DFT results

At the GGA-PBE level, Bi$_2$In$_2$Ni$_3$ (010) (space group C2/m) (10.4 Å film) shows a mean distance to the nearest neighbour of 2.621 Å, a distance between the film's outermost nuclei of 8.544 Å and a shortest distance between two atoms of 2.550 Å.
According to r²SCAN, the (11-20) surface plane of SnC (tin carbide) (space group P3m1) (7.2 Å film) has a surface energy of 0.9 J/m².
According to GGA-PBE, a neutral Ti$_\text{In}$ center in InTi$_2$C (space group P6$_3$/mmc) (32-atom cell, from the pure elements) (remark: doubtful: it includes the strain energy of another functional's geometry) has a defect formation energy of 1.1 eV.
At the GGA-PBEsol level, a neutral V$_\text{O}$ center (site 3 of 3) in a sheet of H$_2$Al$_2$SO$_3$ (32-atom cell) shows a height between the outermost atoms of 5.880 Å, a mean outward shift of the defect site's first shell of neighbours of -1.003 Å and a largest shift of a host atom of 1.007 Å.